Calculated properties

We ran HSE06 hybrid DFT on MgSb<sub>2</sub>O<sub>6</sub> [No. 136] (temperature: 300) and found that its lattice thermal conductivity along c at 300 K by the Boltzmann equation in HSE06 is 32.20 W/(m K).

When SrCu2O2 [I41/amd] (temperature: 300) is calculated with HSE06 hybrid DFT, the lattice thermal conductivity along c at 300 K by the Boltzmann equation in HSE06 is 2.57 W/(m K).